Calculated properties

- In4AsBi3 (R3m): HSE06 DOS near E_F (about ±0.2 eV) 0.047 states/eV per atom
- Rh3Nb2Mn (P4/mmm): PBEsol (remark: not the ground state) atomic volume 14.7 Å^3/atom
- La2SeSO6Cl2 (Pm): PBEsol formation enthalpy -2.16 eV/atom
- WTa4 (R-3m): r²SCAN lowest q = 0 optical phonon frequency ν_opt (minus sign if imaginary) 129.3 cm^-1